Calculated properties

DFT (LDA) predicts that GaCd2AgO4 [I-42m] (remark: doubtful: the average over energy may be far from the value at the Fermi level itself, and can even change the other way) has an electronic density of states near the Fermi level (within about 0.4 eV) of 0.260 states/eV per atom. hybrid DFT (HSE06) gives a Cu-for-Ni substitution (Cu(Ni)) in NiLi2O6I [R3] (substituted fraction x = 1/4) an electronic density of states near the Fermi level (within about 0.4 eV) of 0.002 states/eV per atom, a total spin magnetic moment of the cell of 5 μB and a largest on-site spin moment of 1.108 μB. DFT-PBEsol gives MgZr6N [P-1] an electronic density of states near the Fermi level (within about 0.4 eV) of 0.983 states/eV per atom. DFT-PBEsol predicts that a Ga-for-Sn substitution (Ga(Sn)) in Rh3BSn [I4/mcm] (substituted fraction x = 1/6) has an electronic density of states near the Fermi level (within about 0.4 eV) of 0.512 states/eV per atom.